Calculated properties

amorphous TiSi2O6, one NH3 molecule, at one cell's bottleneck, in a ring of 3 Ti, 3 Si and 6 O atoms, centred 1.84 Å from the nearest atom of the undisturbed glass, closest contact H to O 2.00 Å / r²SCAN+rVV10 (remark: not checked against measurements; a learned potential made the glass) / barrier to permeation (highest point of the easiest path through the glass, relative to the free gas): 0.31 eV / barrier to diffusion (highest point of the easiest path through the glass, relative to the lowest site): 1.41 eV / zero-point correction to the barrier to permeation: 0.15 eV
rutile TiO₂ (space group P4₂/mnm, No. 136), substitutional W impurity at the Ti site (W_Ti), charge 0, spin 1, about Cs symmetry, nucleus: O with 3 Ti at 1.88 to 2.03 Å, 2.03 Å from the atom with the most spin / r²SCAN on HSE06 geometries / quadrupole coupling eQVzz/h of ¹⁷O: 1.20 MHz / net spin on the atom (in its Voronoi cell): 0.010 electrons
the reaction CH3CH2C* → CH3CHC* + H* on Si/Ti-terminated C54-TiSi2(131) (axes a < b < c) / optB88-vdW//rev-vdW-DF2 (remark: the same calculation in rev-vdW-DF2 missed its lab check) / activation barrier from the adsorbed reactant: 0.69 eV
reaction HfCp(NH)Cl* → Hf(NH)Cl* + (Cp)* on Hf/N-terminated HfN(100) / RPBE//rev-vdW-DF2 (remark: this method puts whole depositions too far uphill) / reaction energy (each species adsorbed separately): 0.64 eV
the aqueous cleavage of the Si-F bond of Si(OH)3-F by acid hydrolysis with H3O⁺, 6 further explicit waters, etchant at 1 mol/L, associative path / ωB97M-V/SMD//B3LYP-D4 (remark: this method missed its lab check; probably too high, as the hydronium must stay beside the bond) / gas-phase electronic part of the Gibbs energy barrier at 25 °C: -3.9 kJ/mol / continuum solvation part of the Gibbs energy barrier at 25 °C: 8.7 kJ/mol / zero-point part of the Gibbs energy barrier at 25 °C: 12.3 kJ/mol / thermal enthalpy part of the Gibbs energy barrier at 25 °C: -7.4 kJ/mol / entropic (-TΔS) part of the Gibbs energy barrier at 25 °C: 67.4 kJ/mol
InF₃ in its bulk form (space group R-3c), etch reaction InF3(s) + Hacnac(g) → InF2(acnac)(g) + HF(g) (acnac = 4-iminopent-2-en-2-olate) / RPBE//r²SCAN+rVV10 (remark: only r2SCAN+rVV10 has a lab check's verdict) / overall reaction energy per atom removed: 1.32 eV
zero-bias MIM junction of FE Hf₀.₅Zr₀.₅O₂(111) (Pca2_1) with Ru(0001) on both sides, 6 cation planes thick, ordered alloy, hcp Ru strained to fit the film, abrupt single-domain model, polarization counted from cubic fluorite, with Zr in place of all the outermost cations at its top interface, polarized away from the top interface / TASK on r²SCAN+rVV10 geometries (remark: the same calculation in HSE06 missed its lab check) / electron barrier (interface that the polarization points away from): 2.18 eV / electron barrier (interface that the polarization points toward): 2.40 eV / hole barrier (interface that the polarization points away from): 3.14 eV / hole barrier (interface that the polarization points toward): 2.92 eV
polar orthorhombic (Pca21) ZrO2 with Ti on 12.5% of the cation sites, (111) film at +2% biaxial strain, one quasi-random Zr28Ti4O64 cell, uniform polarization reversal with oxygen crossing the cation planes, through Pbcm / r²SCAN+rVV10 (remark: not checked against measurements; the polar phase is strongly distorted) / switching barrier: 139.6 meV per formula unit / energy of the reversed state relative to the start, with the dopants left in place: 6.9 meV per formula unit / spontaneous polarization (half the charge switched along c): 83.9 μC/cm² / spontaneous polarization (normal to the film): 48.0 μC/cm²